First-principles data

1. Cu2ZnSiSe2S2 (C2), N on S's site: r²SCAN with HSE06 band edges (remark: further charges may be stable) E_ZPL (electron capture, initial charge 0) 1.47 eV, relaxation energy for electron capture in charge state 0 0.16 eV, ⟨ħω⟩ (e⁻ capture, initial q = 0) 45 meV, classical CC-diagram barrier to nonradiative electron trapping by a defect of charge 0 2.75 eV, vertical emission energy for radiative electron capture by the 0 state 1.31 eV, emission FWHM at 300 K for electron capture in charge state 0 0.24 eV
2. Cd2GeSiAs4 (I-4), Cd vacancy, site 2c at 0 0.5 0.25: r²SCAN+rVV10 with HSE06 band edges (0/-1) defect level above the top of the valence band 0.02 eV, (0/-1) defect level below the bottom of the conduction band 0.99 eV, (-1/-2) defect level above the top of the valence band 0.07 eV, (-1/-2) defect level below the bottom of the conduction band 0.94 eV